crystal & space group & case & functional & remark & density of states within about 0.2 eV of the Fermi level [states/eV per atom] \\
\hline
monoclinic Cu$_{4}$ZnAl & C2/m, no. 12 & (010) surface plane, 7.0 Å thick & r2SCAN & doubtful & 0.354 \\